Q: What does r²SCAN ΔSCF give for a Zn atom (neighbours O at 1.96, 1.96 and 2.15 Å; H at 1.73 Å; nearest metal Zn at 2.63 Å; 1.73 Å from the defect) at an O vacancy with one H 4.3 Å away (charge +1; as H on metal; the missing O was bonded to 2 In and 1 Ga; the metals nearest to the vacant site are Ga at 1.9 Å, In at 2.4 Å, In at 2.9 Å, Zn at 3.3 Å and Zn at 4.0 Å) in InGaZnO4 (amorphous, low density, 4.75 g/cm³) (remark: not checked against measurements; a learned potential made the glass; without the cell's charged background, about 0.2 eV higher per unit of positive charge)?
A: The Zn 2p core-level shift (CLS) from the mean Zn binding energy in the pristine film is 0.60 eV.

Q: What does HSE06 ΔSCF on r²SCAN geometries give for a Zn atom (with a share of the trapped electrons; neighbours O at 1.92, 2.06 and 2.10 Å; nearest metal Zn at 2.40 Å; 2.42 Å from the defect) at an O vacancy holding one H (charge -1; as H on metal; the missing O was bonded to 2 Ga and 2 Zn; nearest metals Ga at 1.7 Å, Zn at 2.1 Å, Ga at 2.3 Å, Zn at 2.4 Å and Zn at 2.8 Å) in amorphous gallium zinc oxide with an atomic Ga:Zn ratio of 1:1 (remark: not checked against measurements; a learned potential made the glass; it may ionize in a larger cell; metals trap two of the electrons; without the cell's charged background, about 0.2 eV higher per unit of positive charge)?
A: The Zn 2p core-level shift (CLS) from the mean Zn binding energy in the pristine film is -0.72 eV.

Task: estimate the HSE06 ΔSCF on r²SCAN geometries result for a Zn atom (with a share of the trapped electrons; neighbours O at 1.86 and 2.01 Å; H at 2.00 Å; nearest metal In at 2.57 Å; 2.0 Å from the defect) at an O vacancy holding one H (charge -1; as H on metal; the missing O was bonded to 1 In and 3 Zn; nearest metals Zn at 1.7 Å, Zn at 1.9 Å, Zn at 2.0 Å, In at 2.4 Å and Zn at 3.6 Å) in amorphous oxide with a metal composition of In:Ga:Zn = 1:1:4 (remark: not checked against measurements; a learned potential made the glass; it may ionize in a larger cell; metals trap two of the electrons, and in HSE06 such forms are almost never as stable as charge +1; includes a lasting rearrangement of the glass; without the cell's charged background, about 0.2 eV higher per unit of positive charge).
Answer: Zn 2p core-level shift (CLS) from the mean Zn binding energy in the pristine film 0.16 eV

Q: What does r²SCAN ΔSCF give for a Zn atom (neighbours O at 1.92, 1.97, 1.97 and 2.04 Å; nearest metal Zn at 2.67 Å; 3.81 Å from the defect) at interstitial H (charge +1; as a hydroxyl; nearest metals Ga at 2.4 Å, In at 2.6 Å, Zn at 2.9 Å, In at 3.1 Å and In at 3.2 Å) in amorphous oxide with a metal composition of In:Ga:Zn = 5:1:6 (remark: not checked against measurements; a learned potential made the glass; without the cell's charged background, about 0.2 eV higher per unit of positive charge)?
A: The Zn 2p core-level shift (CLS) from the mean Zn binding energy in the pristine film is 0.07 eV.

Q: What does r²SCAN ΔSCF give for a Zn atom (with a share of the trapped electrons; neighbours O at 2.00, 2.04 and 2.09 Å; nearest metal Ga at 2.37 Å; 5.36 Å from the defect) at an O vacancy holding one H (charge -1; as H on metal; the missing O was bonded to 2 Ga and 2 Zn; nearest metals Zn at 1.8 Å, Zn at 2.2 Å, Ga at 2.7 Å, Ga at 3.1 Å and Ga at 3.4 Å) in amorphous oxide with a metal composition of In:Ga:Zn = 1:3:6 (remark: not checked against measurements; a learned potential made the glass; it may ionize in a larger cell; metals trap two of the electrons, and in HSE06 such forms are almost never as stable as charge +1; without the cell's charged background, about 0.2 eV higher per unit of positive charge)?
A: The Zn 2p core-level shift (CLS) from the mean Zn binding energy in the pristine film is -0.10 eV.

Q: What does LAK ΔSCF on r²SCAN geometries give for a Zn atom (neighbours O at 2.03, 2.03 and 2.05 Å; H at 1.54 Å; nearest metal Zn at 2.67 Å; 1.54 Å from the defect) at an O vacancy with one H 2.2 Å away (charge -1; as H on metal; the missing O was bonded to 1 In and 3 Zn; the metals nearest to the vacant site are Zn at 1.5 Å, In at 1.9 Å, Zn at 2.4 Å, Zn at 2.5 Å and Zn at 3.7 Å) in amorphous oxide with a metal composition of In:Ga:Zn = 2:1:2 (remark: not checked against measurements; a learned potential made the glass; metals trap two of the electrons, and in HSE06 such forms are almost never as stable as charge +1; without the cell's charged background, about 0.2 eV higher per unit of positive charge)?
A: The Zn 2p core-level shift (CLS) from the mean Zn binding energy in the pristine film is 0.13 eV.

Q: What does HSE06 ΔSCF on r²SCAN geometries give for a Zn atom (neighbours O at 1.91, 1.92, 1.93 and 2.16 Å; nearest metal Zn at 2.71 Å; 2.91 Å from the defect) at an O vacancy (charge +2; the missing O was bonded to 3 In and 1 Zn; nearest metals In at 2.3 Å, In at 2.5 Å, In at 2.6 Å, In at 2.8 Å and Zn at 2.9 Å) in amorphous indium zinc oxide with an atomic In:Zn ratio of 2:1 (remark: not checked against measurements; a learned potential made the glass; includes a lasting rearrangement of the glass; without the cell's charged background, about 0.2 eV higher per unit of positive charge)?
A: The Zn 2p core-level shift (CLS) from the mean Zn binding energy in the pristine film is 0.09 eV.

Q: What does HSE06 ΔSCF on r²SCAN geometries give for a Zn atom (with a share of the trapped electrons; neighbours O at 1.98, 2.06 and 2.07 Å; nearest metal Zn at 2.45 Å; 1.9 Å from the defect) at an O vacancy (charge 0; the missing O was bonded to 1 In and 3 Zn; nearest metals Zn at 1.8 Å, Zn at 1.9 Å, In at 2.2 Å, Zn at 2.8 Å and Zn at 3.4 Å) in amorphous In-Zn oxide (In:Zn = 1:3) (remark: not checked against measurements; a learned potential made the glass)?
A: The Zn 2p core-level shift (CLS) from the mean Zn binding energy in the pristine film is 0.20 eV.

Task: estimate the LAK ΔSCF on r²SCAN geometries result for a Zn atom (neighbours O at 1.83, 1.83 and 2.00 Å; nearest metal Zn at 2.98 Å; 2.14 Å from the defect) at an O vacancy (charge +2; the missing O was bonded to 1 In and 3 Zn; nearest metals Zn at 2.1 Å, Zn at 2.3 Å, In at 2.6 Å, Zn at 2.9 Å and Zn at 2.9 Å) in amorphous In-Zn oxide (In:Zn = 1:2) (remark: not checked against measurements; a learned potential made the glass; without the cell's charged background, about 0.2 eV higher per unit of positive charge).
Answer: Zn 2p core-level shift (CLS) from the mean Zn binding energy in the pristine film 0.81 eV

Q: What does HSE06 ΔSCF on r²SCAN geometries give for a Zn atom (neighbours O at 2.01, 2.06, 2.13 and 2.21 Å; H at 1.64 Å; nearest metal Ga at 2.86 Å; 1.64 Å from the defect) at an O vacancy with one H 2.9 Å away (charge -1; as H on metal; the missing O was bonded to 2 In, 1 Ga and 1 Zn; the metals nearest to the vacant site are Ga at 1.4 Å, In at 2.0 Å, In at 2.2 Å, Zn at 2.4 Å and Ga at 3.2 Å) in amorphous oxide with a metal composition of In:Ga:Zn = 3:1:1 (remark: not checked against measurements; a learned potential made the glass; the structure isn't a minimum in HSE06; it may ionize in a larger cell; metals trap two of the electrons, and in HSE06 such forms are almost never as stable as charge +1; without the cell's charged background, about 0.2 eV higher per unit of positive charge)?
A: The Zn 2p core-level shift (CLS) from the mean Zn binding energy in the pristine film is -0.02 eV.

Task: estimate the HSE06 ΔSCF on r²SCAN geometries result for a Zn atom (with a share of the trapped electrons; neighbours O at 1.90 and 1.94 Å; nearest metal Ga at 2.42 Å; 1.59 Å from the defect) at an O vacancy (charge 0; the missing O was bonded to 1 Ga and 3 Zn; nearest metals Zn at 1.6 Å, Ga at 1.6 Å, Zn at 2.4 Å, Zn at 2.4 Å and Ga at 3.2 Å) in amorphous gallium zinc oxide with an atomic Ga:Zn ratio of 1:5 (remark: not checked against measurements; a learned potential made the glass).
Answer: Zn 2p core-level shift (CLS) from the mean Zn binding energy in the pristine film 0.36 eV

Task: estimate the r²SCAN ΔSCF result for a Zn atom (with a share of the trapped electrons; neighbours O at 1.96, 1.99 and 2.04 Å; nearest metal Ga at 2.39 Å; 4.61 Å from the defect) at an O vacancy holding one H (charge -1; as H on metal; the missing O was bonded to 1 In, 1 Ga and 2 Zn; nearest metals Zn at 1.9 Å, Zn at 2.0 Å, Ga at 2.2 Å, In at 2.2 Å and Ga at 3.4 Å) in amorphous In-Ga-Zn oxide (In:Ga:Zn = 1:4:1) (remark: not checked against measurements; a learned potential made the glass; metals trap two of the electrons, and in HSE06 such forms are almost never as stable as charge +1; includes a lasting rearrangement of the glass; without the cell's charged background, about 0.2 eV higher per unit of positive charge).
Answer: Zn 2p core-level shift (CLS) from the mean Zn binding energy in the pristine film -0.04 eV

Q: What does HSE06 ΔSCF give for a Zn atom (bonded to 4 O at 1.95 to 2.17 Å; 4.5 Å from the defect's centre; 0.9 Å into the amorphous InGaZnO4 from the interface) at an O vacancy with 2 N in place of 2 O beside it (charge +5; spin moment 1 μB; 4.0 Å into the amorphous InGaZnO4 from the interface) in a stack of bilayer model 2 of a-SiO2 on top of a-InGaZnO4 (remark: atoms' shifts narrowly missed their lab check; one small model of the interface; the mean of any spin-split line; includes a wider rearrangement of the stack; an unsure alignment; atoms move off their sites; the defect has rebonded away from its first site)?
A: The Zn 2p core-electron binding energy shift (ΔCEBE), zeroed at the interior average of the amorphous InGaZnO4 film without the defect is 1.78 eV.

Q: What does HSE06 ΔSCF on r²SCAN geometries give for a Zn atom (neighbours O at 1.96, 2.00 and 2.01 Å; H at 1.60 Å; nearest metal Zn at 2.73 Å; 1.6 Å from the defect) at an O vacancy holding one H (charge -1; as H on metal; the missing O was bonded to 1 Ga and 2 Zn; nearest metals Zn at 1.6 Å, Ga at 1.7 Å, Zn at 2.1 Å, Zn at 3.2 Å and Ga at 3.3 Å) in amorphous oxide with a metal composition of In:Ga:Zn = 1:1:2 (remark: not checked against measurements; a learned potential made the glass; it may ionize in a larger cell; metals trap two of the electrons, and in HSE06 such forms are almost never as stable as charge +1; without the cell's charged background, about 0.2 eV higher per unit of positive charge)?
A: The Zn 2p core-level shift (CLS) from the mean Zn binding energy in the pristine film is -0.09 eV.

Q: What does r²SCAN ΔSCF give for a Zn atom (neighbours O at 1.87, 1.89 and 1.90 Å; nearest metal Zn at 2.78 Å; 2.33 Å from the defect) at an O vacancy (charge +2; the missing O was bonded to 1 In, 1 Ga and 2 Zn; nearest metals Ga at 1.9 Å, Zn at 2.3 Å, Zn at 2.3 Å, In at 2.8 Å and Zn at 3.4 Å) in amorphous oxide with a metal composition of In:Ga:Zn = 1:3:2 (remark: not checked against measurements; a learned potential made the glass; without the cell's charged background, about 0.2 eV higher per unit of positive charge)?
A: The Zn 2p core-level shift (CLS) from the mean Zn binding energy in the pristine film is 0.66 eV.

Q: What does PBEsol ΔSCF on HSE06 geometries give for a Zn atom (bonded to 4 O at 1.88 to 2.13 Å; 3.4 Å from the defect's centre; 4.0 Å into the amorphous InGaZn4O7 from the interface) at N on O's site with added H (charge +5; spin moment 1 μB; 6.7 Å into the amorphous InGaZn4O7 from the interface) in a stack of a-Al2O3-coated a-InGaZn4O7 (remark: atoms' shifts narrowly missed their lab check; one small model of the interface; the mean of any spin-split line; includes a wider rearrangement of the stack; an unsure alignment; atoms move off their sites)?
A: The XPS binding-energy shift of Zn 2p from the same atom's defect-free value is 1.35 eV.

Q: What does LAK ΔSCF on r²SCAN geometries give for a Zn atom (neighbours O at 1.83, 1.86 and 1.90 Å; nearest metal Ga at 3.10 Å; 2.39 Å from the defect) at an O vacancy (charge +2; the missing O was bonded to 1 In, 1 Ga and 1 Zn; nearest metals Zn at 2.4 Å, Ga at 2.8 Å, In at 2.9 Å, Ga at 3.1 Å and Ga at 3.2 Å) in amorphous In-Ga-Zn oxide (In:Ga:Zn = 1:2:1) (remark: not checked against measurements; a learned potential made the glass; without the cell's charged background, about 0.2 eV higher per unit of positive charge)?
A: The Zn 2p core-level shift (CLS) from the mean Zn binding energy in the pristine film is 0.83 eV.

Task: estimate the r²SCAN ΔSCF result for a Zn atom (neighbours O at 1.91, 1.93, 2.03 and 2.04 Å; nearest metal Zn at 2.92 Å) in amorphous gallium zinc oxide with an atomic Ga:Zn ratio of 1:2 (pristine, quenched model 3) (remark: not checked against measurements; a learned potential made the glass).
Answer: Zn 2p core-level shift (CLS) from the mean Zn binding energy in the pristine film 0.01 eV

Q: What does r²SCAN ΔSCF give for a Zn atom (neighbours O at 2.00, 2.05, 2.06 and 2.07 Å; H at 1.71 Å; nearest metal In at 3.08 Å; 1.71 Å from the defect) at an O vacancy with one H 2.9 Å away (charge -1; as H on metal; the missing O was bonded to 1 In, 1 Ga and 2 Zn; the metals nearest to the vacant site are Ga at 1.7 Å, In at 1.9 Å, Zn at 2.2 Å, Zn at 2.3 Å and In at 3.6 Å) in amorphous oxide with a metal composition of In:Ga:Zn = 3:2:1 (remark: not checked against measurements; a learned potential made the glass; it may ionize in a larger cell; metals trap two of the electrons, and in HSE06 such forms are almost never as stable as charge +1; without the cell's charged background, about 0.2 eV higher per unit of positive charge)?
A: The Zn 2p core-level shift (CLS) from the mean Zn binding energy in the pristine film is -0.39 eV.

Q: What does r²SCAN ΔSCF give for a Zn atom (neighbours O at 1.87, 1.89 and 1.91 Å; nearest metal Ga at 2.91 Å; 3.47 Å from the defect) at an O vacancy (charge +2; the missing O was bonded to 3 Ga; nearest metals Ga at 1.9 Å, Ga at 1.9 Å, Ga at 2.1 Å, Ga at 3.2 Å and Zn at 3.5 Å) in amorphous gallium zinc oxide with an atomic Ga:Zn ratio of 2:1 (remark: not checked against measurements; a learned potential made the glass; includes a lasting rearrangement of the glass; without the cell's charged background, about 0.2 eV higher per unit of positive charge)?
A: The Zn 2p core-level shift (CLS) from the mean Zn binding energy in the pristine film is 0.65 eV.